Simulation summary

CsSbSe2 (space group P-1) was studied in hybrid DFT (HSE06), where its calculated smallest valence-to-conduction band separation at the same k-point equals 2.38 eV.

ZrTa2N (space group P4/nmm) was studied in DFT (r2SCAN), where its formation energy per atom equals -0.94 eV/atom.

SrGaP (space group Pnma) was studied in DFT (r2SCAN), where its average volume per atom equals 24.3 A^3/atom.

The (10-11) surface of Ba2Ge5Si3O18 (space group P-6) was studied in DFT (r2SCAN) (remark: perhaps lowered by a distortion), where its specific surface energy equals 1.29 J/m².

AuSiP (space group R3m) was studied in hybrid DFT (HSE06), where its calculated smallest valence-to-conduction band separation at the same k-point equals 1.58 eV and its bandgap calculated with spin–orbit coupling (SOC) equals 1.27 eV.

The (111) surface of GaAl3 (space group Pm-3m) was studied in DFT (r2SCAN), where its r²SCAN adsorption energy of F equals -1.505 eV.

Sr7Mg16GaO24 (space group Fmm2) was studied in DFT (r2SCAN), where its crystallographic density D_x equals 4.12 g/cm3, its energy relative to competing phases equals 128 meV atom⁻¹ and its E_coh per atom equals 5.11 eV/atom.

Within RPBE, the (114) surface of Fe3Co4Si (space group I4/mmm) (slab: large) is found to have a H2O adsorption energy using the revised PBE functional of Hammer, Hansen and Nørskov of -0.21 eV, a NH3 adsorption energy using the revised PBE functional of Hammer, Hansen and Nørskov of -0.53 eV and an E_ads(H2O) − E_ads(NH3) (RPBE) of 0.323 eV.